Calculated properties

cyclo[CH(SiI2)CHCHCHCH] adsorbed on the Si-terminated (011) surface of MnP-type RhSi (b < a < c); optB88-vdW//rev-vdW-DF2 (remark: the same calculation in rev-vdW-DF2 missed its lab check); formation energy relative to HI(g), SiH4(g), CH4(g) and H2(g) 1.22 eV
F_O in amorphous In-Zn oxide (In:Zn = 5:1), O site with Zn–O = 1.90 Å and In–O = 2.09, 2.22 Å before defect formation, E_F = E_CBM, chemical potentials from ½F2 and ½O2; r2SCAN (remark: a learned potential made the glass; not checked against measurements; one site in one model); formation energy of the defect in the +1 charge state -2.20 eV
CH2C on the Sc/Si-terminated ScSi(010) surface (c < a < b setting); r²SCAN+rVV10//rev-vdW-DF2 (remark: the same calculation in rev-vdW-DF2 missed its lab check); E_form using CH4 gas and H2 gas as references 2.69 eV
adsorbed CHCCH on Cu(111); RPBE//rev-vdW-DF2 (remark: the same calculation in rev-vdW-DF2 missed its lab check); E_form using CH4 gas and H2 gas as references 6.24 eV
V_N near the Si2N2O/Si(001) interface, 1.7 Å inside amorphous Si2N2O from interface 2, site with 3 bonds to Si, E_F set at E_V of Si, exchange with N2 molecules; r2SCAN (remark: one site in one model; a nearby site is lower; a lower state of another sort isn't counted; not checked against measurements); formation energy, charge state +1 3.23 eV
CH2CC on Al/Ir-terminated IrAl(110); optB88-vdW//rev-vdW-DF2 (remark: the same calculation in rev-vdW-DF2 missed its lab check); E_form using CH4 gas and H2 gas as references 4.09 eV
CH2CHC on the silicon-terminated PtSi(011) surface, Miller index referred to axes b < a < c; RPBE//rev-vdW-DF2 (remark: the same calculation in rev-vdW-DF2 missed its lab check); E_form using CH4 gas and H2 gas as references 4.50 eV
adsorbed CHCHC(O)CHCHC on Mo(110); rev-vdW-DF2 (remark: this method missed its lab check); formation energy taking CH4(g), H2O(g) and H2(g) as reference states 3.75 eV
adsorbed CHCHCHCHC on W(110); rev-vdW-DF2 (remark: this method missed its lab check); E_form using CH4 gas and H2 gas as references 2.93 eV
SiFCH3 adsorbed on the Si-terminated (112) surface of tetragonal WSi2; rev-vdW-DF2 (remark: this method missed its lab check); formation energy relative to CH4(g), SiH4(g), HF(g) and H2(g) -1.65 eV
F interstitial in amorphous In-Zn-O (In:Zn = 1:2), fluoride site in the -1 state, F–cation distances 1.98 Å (Zn), 2.03 Å (Zn), 2.22 Å (In), E_F at the CB edge, w.r.t. ½F2; HSE06 (relaxed in HSE06) (remark: a learned potential made the glass; not checked against measurements; one site in one model); formation energy of the defect in the -1 charge state -2.89 eV
adsorbed OOH on Pt(111); rev-vdW-DF2 (remark: this method missed its lab check; some starts fell apart, so it may be short-lived); E_form using H2O gas and H2 gas as references 3.55 eV
N(ads) on CoSi(100), Co/Si-terminated; optB88-vdW//rev-vdW-DF2 (remark: the same calculation in rev-vdW-DF2 missed its lab check); E_form using NH3 gas and H2 gas as references 0.69 eV
NH adsorbed on Ir(111); optB88-vdW//rev-vdW-DF2 (remark: the same calculation in rev-vdW-DF2 missed its lab check); E_form using NH3 gas and H2 gas as references -0.19 eV
Ir(C2H4)Cp adsorbed on Si-terminated IrSi(011) (axes b < a < c); RPBE//rev-vdW-DF2 (remark: the same calculation in rev-vdW-DF2 missed its lab check); E_form (ref. Ir(s), CH4(g), H2(g)) 8.79 eV
adsorbed OH on Rh(111); r²SCAN+rVV10//rev-vdW-DF2 (remark: the same calculation in rev-vdW-DF2 missed its lab check; the slab's lower magnetic state isn't used); E_form using H2O gas and H2 gas as references -0.18 eV